First-principles data

Calculations on a neutral tungsten-on-rhodium antisite (next to 10 Rh and 2 W) in WRh5 (P-62m) (36-atom supercell, Rh-rich conditions) with rMS-RPBEl (remark: doubtful: it includes the strain energy of another functional's geometry) yield a defect formation energy of 0.69 eV.
With vdW-DF-cx, we obtain for a (111)-oriented slab of Pd6Zn2B (~9 Å thick, indexed on the ordered crystal's axes) a work function of 4.76 eV.
With rev-vdW-DF2, we obtain for a mercury substitutional on gallium in Ti4GaC2S (P-6m2) (1 of 4 replaced) (remark: doubtful: it includes the strain energy of another functional's geometry) a substitution energy of 0.79 eV.
With PBEsol+DMFT, we obtain for the (001) surface of MoGe2O6 (C2/c) (7.9 Å film) a largest lasting moment of a d shell in the paramagnet of 0.885 μB and a largest instantaneous moment of a d shell of 1.666 μB.
Calculations on a neutral iron monovacancy (site 3 of 4) in Hf3Fe8Ga (Cm) (vs. pure elements, 36 atoms/cell) with SevenNet-l3i5 (machine-learned potential) yield a defect formation energy of 1.93 eV.
Calculations on Zr2NbSnS6Te2 (Cm) with rev-vdW-DF2 yield a volume of 24.3 Å³/atom.
With PBEsol, we obtain for a zirconium substitutional on lanthanum (site 1 of 2) in Ca3La3Sn4 (Amm2) (1 of 9 replaced) a substitution energy of 1.35 eV.
Calculations on CoGa2Al6 (Immm) with PBEsol+DMFT yield a largest lasting moment of a d shell in the paramagnet of 0.047 μB, a largest instantaneous moment of a d shell of 1.292 μB and a mass enhancement of the quasiparticles of 1.050.